Q: What does DFT (r2SCAN) give for Ni₅Pt₂ (C2/c)?
A: The magnetic moment is 0.66 Bohr magnetons per atom.

Task: estimate the DFT (r2SCAN) result for Ti4Ni2Ga5 (P2/m).
Answer: magnetic moment 0.00 Bohr magnetons per atom

Task: estimate the DFT (r2SCAN) result for CaLa₃GaSi₃ (Pmm2).
Answer: magnetic moment 0.00 Bohr magnetons per atom

Q: What does DFT (r2SCAN) give for Li₂PaZrS₄ (P2/m)?
A: The magnetic moment is 0.00 Bohr magnetons per atom.

Q: What does r2SCAN+rVV10 give for CsCuNpSe₃ (Cmcm)?
A: The magnetic moment is 0.00 Bohr magnetons per atom.

Q: What does r2SCAN+U give for MgMn3TiO8 (C2/m)?
A: The magnetic moment is 0.00 Bohr magnetons per atom.

Q: What does DFT (r2SCAN) give for EuPdSi₃ (I4mm)?
A: The magnetic moment is 0.00 Bohr magnetons per atom.

Task: estimate the DFT (r2SCAN) result for Y₅Sn₃Se (P6₃/mcm).
Answer: magnetic moment 0.03 Bohr magnetons per atom

Q: What does r2SCAN+rVV10 give for CsCrP₂O₂Se₄S (C2)?
A: The magnetic moment is 0.00 Bohr magnetons per atom.

Task: estimate the DFT (r2SCAN) result for Cr3Fe (Cmmm).
Answer: magnetic moment 0.00 Bohr magnetons per atom

Task: estimate the r2SCAN+rVV10 result for AlCrS₃ (Cmc2₁).
Answer: magnetic moment 0.60 Bohr magnetons per atom

Task: estimate the DFT (r2SCAN) result for Sc₃Si (P4₂/n).
Answer: magnetic moment 0.31 Bohr magnetons per atom

Task: estimate the DFT (r2SCAN) result for HfCoPd₂ (P4/mmm).
Answer: magnetic moment 0.00 Bohr magnetons per atom

Task: estimate the DFT (r2SCAN) result for Gd₂Au₅Al₁₀Si₂ (I4/mmm).
Answer: magnetic moment 0.00 Bohr magnetons per atom

Q: What does DFT (r2SCAN) give for La12Co6Sb (Im-3)?
A: The magnetic moment is 0.03 Bohr magnetons per atom.

Q: What does r2SCAN+U give for Na₃Ga₃VO₈ (C2/m)?
A: The magnetic moment is 0.00 Bohr magnetons per atom.